Simulation summary

A Cl-for-C substitution adjacent to a Sc-for-Si substitution in 4H-SiC (P6_3mc) (4H polytype, charge -2, C1 symmetry, atom: the defect's Cl, with 3 Si and 1 Sc as neighbours) was studied in HSE06 at r2SCAN's lattice, where its ωE (stiffest axis, all other atoms clamped) equals 364 cm-1.
NaCl-type AlN with 12.5% Zn and 12.5% Sn substitution on the cation sublattice (unstressed, disorder represented by a single Al36Zn6Sn6N48 quasirandom cell) was studied in HSE06 on r2SCAN+rVV10 geometries (remark: this method missed its lab check), where its calculated band-gap energy (counting any defect levels) equals 3.79 eV.